Computed values

Hf8NiPd (space group P4/mmm), uniaxial strain ∥ [110]: -1%
functional: MACE-MPA-0 (machine-learned potential)
total energy per atom referenced to zero strain: 0.493 meV per atom
applied uniaxial stress (σ > 0 for tension): -0.772 GPa

hcp titanium, +0.5% (11-20) biaxial strain
functional: spline MEAM (force field)
total energy per atom referenced to zero strain: 0.473 meV per atom
mean in-plane normal stress in the tension-positive convention: 0.872 GPa

LaPtGaN (space group P4/nmm), +2.4% uniaxial strain along [100]
functional: PET-OMat-S (machine-learned potential)
total energy per atom referenced to zero strain: 2.573 meV per atom
applied uniaxial stress (σ > 0 for tension): 2.088 GPa

Y2CuAgSe4 (space group Pm), -2.4% (001) biaxial strain
functional: MACE-MPA-0 (machine-learned potential)
total energy per atom referenced to zero strain: 8.810 meV per atom
mean in-plane normal stress in the tension-positive convention: -2.367 GPa

Cd2Sn2PSb3 (space group C2), -2.4% (001) biaxial strain
functional: PBEsol
total energy per atom referenced to zero strain: 8.652 meV per atom
mean in-plane normal stress in the tension-positive convention: -1.774 GPa

CoMn (space group P3m1), -1.2% (10-10) biaxial strain
functional: MEAM (force field)
total energy per atom referenced to zero strain: 2.763 meV per atom
mean in-plane normal stress in the tension-positive convention: -3.234 GPa

In4AlN5 (space group Cm), -1.5% biaxial strain in the (001) plane, other dimensions held
functional: GFN1-xTB (tight binding)
total energy per atom referenced to zero strain: 4.262 meV per atom
mean in-plane normal stress in the tension-positive convention: -2.920 GPa

Mg2Cu3SbO6 (space group R-3c), biaxially strained by -2.4% in the (10-10) plane, cell otherwise fixed
functional: r2SCAN
total energy per atom referenced to zero strain: 19.08 meV per atom
mean in-plane normal stress in the tension-positive convention: -10.95 GPa

Mg3Lu4Al (space group P4/mmm), +1.2% (001) biaxial strain
functional: PET-OMat-S (machine-learned potential)
total energy per atom referenced to zero strain: 0.965 meV per atom
mean in-plane normal stress in the tension-positive convention: 0.551 GPa

Zr4ZnC2Bi (space group P-6m2), biaxially strained by +2% in the (10-10) plane, cell otherwise fixed
functional: MACE-MPA-0 (machine-learned potential)
total energy per atom referenced to zero strain: 10.37 meV per atom
mean in-plane normal stress in the tension-positive convention: 4.422 GPa

Hf2Te (space group C2/m), +3% biaxial strain in the (001) plane
functional: PET-OMat-S (machine-learned potential)
total energy per atom referenced to zero strain: 19.65 meV per atom
mean in-plane normal stress in the tension-positive convention: 4.022 GPa

Pb3SSe2 (space group P-3m1), +1.5% biaxial strain in the (0001) plane, other dimensions held
functional: LDA
total energy per atom referenced to zero strain: 4.860 meV per atom
mean in-plane normal stress in the tension-positive convention: 1.921 GPa

Cu4O3 (space group I41/amd), +0.75% uniaxial strain along [100]
functional: MACE-MPA-0 (machine-learned potential)
total energy per atom referenced to zero strain: 0.187 meV per atom
applied uniaxial stress (σ > 0 for tension): 0.647 GPa

Mo3PtS7Te (space group Pm), uniaxial strain ∥ [100]: -1.2%
functional: GFN1-xTB (tight binding)
remark: doubtful: it relaxed to a cell whose proportions differ from the given one's by over 8%
total energy per atom referenced to zero strain: 0.883 meV per atom
applied uniaxial stress (σ > 0 for tension): -1.261 GPa

D022 VPt3 (space group I4/mmm), +0.75% biaxial strain in the (100) plane
functional: MEAM (force field)
total energy per atom referenced to zero strain: 1.670 meV per atom
mean in-plane normal stress in the tension-positive convention: 2.408 GPa

Ca5Bi2O2 (space group P4/mmm), +2.4% biaxial strain in the (001) plane
functional: BLYP
total energy per atom referenced to zero strain: 9.329 meV per atom
mean in-plane normal stress in the tension-positive convention: 2.479 GPa

SrAg3Al2 (space group P6/mmm), +3% strain along the [0001] axis, no transverse cell relaxation
functional: HSE06
remark: doubtful
total energy per atom referenced to zero strain: 8.618 meV per atom

W2VSnS8 (space group Imm2), -1.5% biaxial strain in the (010) plane
functional: HSE06+D3(BJ)
total energy per atom referenced to zero strain: 5.884 meV per atom
mean in-plane normal stress in the tension-positive convention: -3.655 GPa

PtZn8 (space group I4/mmm), +1% (001) biaxial strain
functional: PBEsol
remark: doubtful
total energy per atom referenced to zero strain: 0.683 meV per atom

ordered Ta0.5Nb0.5Rh3 (space group P4/mmm), biaxially strained by -4.5% in the (001) plane, cell otherwise fixed
functional: PET-OMAD-S (machine-learned potential)
total energy per atom referenced to zero strain: 122.7 meV per atom
mean in-plane normal stress in the tension-positive convention: -35.16 GPa

Mg2Hg6S5Se3 (space group P3m1), biaxially strained by +2.4% in the (11-20) plane, cell otherwise fixed
functional: r2SCAN
total energy per atom referenced to zero strain: 10.65 meV per atom
mean in-plane normal stress in the tension-positive convention: 2.619 GPa

TaNbO5 (space group Cm), +1.5% shear deformation between [001] and [010]
functional: MACE-MPA-0 (machine-learned potential)
total energy per atom referenced to zero strain: 0.346 meV per atom
τ_shear: 0.385 GPa

Ni5Cu7 (space group P3m1), -2.4% (0001) biaxial strain
functional: MEAM (force field)
total energy per atom referenced to zero strain: 15.82 meV per atom
mean in-plane normal stress in the tension-positive convention: -9.934 GPa

Sb4Te3 (space group R-3m), -4.5% strain along the [11-20] axis, no transverse cell relaxation
functional: HSE06
total energy per atom referenced to zero strain: 18.13 meV per atom
applied uniaxial stress (σ > 0 for tension): -4.134 GPa

CeNi2P2 (space group I4/mmm), -0.8% (100) biaxial strain
functional: PET-OMat-S (machine-learned potential)
total energy per atom referenced to zero strain: 1.577 meV per atom
mean in-plane normal stress in the tension-positive convention: -2.133 GPa

C40 vanadium disilicide (space group P6222), uniaxial strain ∥ [0001]: +2%
functional: PET-OMat-S (machine-learned potential)
total energy per atom referenced to zero strain: 5.688 meV per atom
applied uniaxial stress (σ > 0 for tension): 6.957 GPa

CuBi (space group Pmma), +1% biaxial strain in the (001) plane
functional: r²SCAN+D3(BJ)
total energy per atom referenced to zero strain: 2.003 meV per atom
mean in-plane normal stress in the tension-positive convention: 1.585 GPa

Hf3TiC2S2 (space group P-3m1), -1.2% biaxial strain in the (0001) plane
functional: PBEsol
total energy per atom referenced to zero strain: 4.935 meV per atom
mean in-plane normal stress in the tension-positive convention: -4.695 GPa

stannite Cu2CdSiTe4, biaxially strained by +2.4% in the (110) plane, cell otherwise fixed
functional: PBEsol
total energy per atom referenced to zero strain: 11.73 meV per atom
mean in-plane normal stress in the tension-positive convention: 2.779 GPa

PtTi4Al5 (space group P4/m), uniaxial strain ∥ [001]: +2.4%
functional: EAM (force field)
remark: doubtful: it relaxed to a cell whose proportions differ from the given one's by over 8%
total energy per atom referenced to zero strain: 1.907 meV per atom
applied uniaxial stress (σ > 0 for tension): 1.313 GPa

BaLa2O4 (space group Cmcm), uniaxial strain ∥ [100]: +0.75%
functional: PET-MAD-S 1.6 (machine-learned potential)
total energy per atom referenced to zero strain: 0.541 meV per atom
applied uniaxial stress (σ > 0 for tension): 1.206 GPa

In2HfSiO7 (space group Cm), +0.8% uniaxial strain along [001]
functional: r2SCAN
total energy per atom referenced to zero strain: 0.244 meV per atom
applied uniaxial stress (σ > 0 for tension): 0.869 GPa